| Compound | Space group | System | Method | Remark | Result |
|---|---|---|---|---|---|
| F–Si bond scission of SiF* to F* + Si* over Rh(100) | - | - | harmonic transition-state theory on optB88-vdW//rev-vdW-DF2 | the same calculation in rev-vdW-DF2 missed its lab check on barriers | log10 of the forward rate constant in s⁻¹ at 200 °C -9.0; log10 of the forward rate constant in s⁻¹ at 300 °C -5.1; log10 of the forward rate constant in s⁻¹ at 400 °C -2.4; base-10 logarithm of the per-site reverse rate constant in s⁻¹ at 300 °C and unit coverages 7.1 |
| HfO2/Si(001) stack | - | O atom (bonded to 4 Hf at 2.16 to 2.22 Å; 4.1 Å from the defect's centre; 3.5 Å into the amorphous HfO2 from the interface) at an O vacancy (charge 0; 1.0 Å into the amorphous HfO2 from the interface) in a stack | r2SCAN ΔSCF on HSE06 geometries | atoms' shifts narrowly missed their lab check; one small model of the interface | O 1s core-level shift (CLS) referenced to the same atom in the defect-free cell 0.02 eV |
| reaction Ru(EtCp)2* → Ru(cyclo[C(CHCH3)CHCHCHCH])(EtCp)* + H* on Ru(0001) precovered with 7.5 CO per nm² | - | 1.59 nm² cell | RPBE//rev-vdW-DF2 | any barrier to entering the layer is left out | transition-state energy referenced to the vapor-phase reactant 2.44 eV |
| amorphous mixed oxide of indium, gallium and zinc in the atomic proportions 1:4:1 | - | O atom (bonded to 1 In, 2 Ga and 1 Zn; 2.89 Å from the defect) at an O vacancy (charge 0; the missing O was bonded to 2 Ga; nearest metals Ga at 1.7 Å, Ga at 1.7 Å, Zn at 2.7 Å, Ga at 2.9 Å and Zn at 3.1 Å) | LAK on r2SCAN geometries | such values missed their lab check; a learned potential made the glass | ¹⁷O quadrupole coupling C_Q (eQV_zz/h) -2.72 MHz |
| cubic Mo (molybdenum) | No. 229 | Ru_Mo + C_i defect complex, 108-site supercell, 3.56 Å apart, sharing 2 host neighbours, C beside 6 Mo | RPBE on rescaled r2SCAN geometries | not checked against measurements | binding energy (positive for attraction) 0.055 eV |
| bare rutile TiO2(110) | - | ordered monolayer of the carboxylic acid C13H23F3O2 (R-COOH → RCOO* + H*, R = 12,12,12-trifluorododecyl, H* on a surface anion), 3.92 molecules per nm², 3 per cell | optB88-vdW on rev-vdW-DF2 geometries | not checked against measurements; sensitive to the slab's thickness; not every molecule is bonded to the surface; protons moved, so the layer isn't quite the equation's product | SAM formation energy per molecule vs the unfunctionalized surface and gas-phase precursor (negative if exothermic) -2.91 eV |
| Pt2Al3 | P-3m1 | free-standing 0.21 nm thick (01-12) film, 3 atomic layers, 300 K, current along [01-1-1] | PBEsol on rescaled r2SCAN geometries | not checked against measurements | ballistic conductance per unit width 0.774 G₀/nm; Sharvin conductance per unit area 0.284 ×10¹⁵ S/m²; per-area ballistic conductance ratio (G/A)/(G/A)_bulk 0.637; σ/σ_bulk (same constant τ) 0.324 |
| otherwise passivated Si(001)-(2×1):Cl surface | - | reaction F* + H* → HF(g) (recombinative desorption) at the two atoms of one dimer (Ge-F and Ge-H), 2.36 nm² cell | RPBE//r2SCAN+rVV10 | not checked against measurements | ΔE_rxn (to separated products) 1.20 eV; ΔEr to the adsorbed state, before desorption 1.13 eV; energy change on desorption of the product molecule (adsorbed → gas) 0.07 eV |
| β-Si3N4(10-10) (NH2: 4.5 nm⁻², NH: 4.5 nm⁻²) | - | band of the free N-H stretch of hydrogen-bonded NH2 bonded to Hf and Si (one mode per cell) at the reacting site after the step N-H* + Hf(NMe2)4 → N-Hf(NMe2)3* + HNMe2, 1.3 nm² cell | rev-vdW-DF2 | not checked against measurements; the product may have lower forms | IR band intensity per simulation cell (electric field along the surface normal) 0.6 km/mol |
| AlN (aluminium nitride) | - | Au_Al center, charge +2, spin 1, about C3v symmetry, nucleus: N with 3 Al at 1.89 to 1.92 Å and 1 Au at 2.09 Å, with the most spin, mean of 3 alike | DD-PBE0 on HSE06 geometries | - | ¹⁴N isotropic hyperfine coupling constant 4.60 MHz; ¹⁴N anisotropic hyperfine constant b (A∥ = a + 2b) 8.84 MHz; ¹⁴N nuclear quadrupole coupling constant 5.24 MHz; Voronoi atomic spin population ρ 0.422 electrons |
| cubic MgZn7Se8 | No. 216 | As_Se center, an ordered alloy, on the 16e site with 4 Zn neighbours at a mean 2.47 Å | r2SCAN with HSE06 band edges | such peaks were too low in GaN; this method missed its lab check on levels | emission peak energy for radiative electron capture in charge state 0 1.51 eV |
| antipolar Pbca phase of ZrO2 with Ag substituted on 6.25% of the cation sites and 4.69% of the O sites vacant for charge compensation | - | stress-free, one quasi-random Zr30Ag2O61 cell | r2SCAN+rVV10 | - | V per cation 33.86 Å^3 |